Simulation summary

DFT (PBEsol) gives zinc atoms randomly occupying cobalt lattice sites in CoSi2 (Fm-3m, cubic) (concentration 17% on the cobalt sublattice, 5.8 per 100 sites overall) a typical distance from Zn to the nearest Zn of 3.80 Å, a typical distance from Zn to the nearest Co of 3.77 Å, a typical distance from Zn to the nearest Si of 2.40 Å, a typical distance from Co to the nearest Co of 3.78 Å, a typical distance from Co to the nearest Si of 2.26 Å and a typical distance from Si to the nearest Si of 2.59 Å.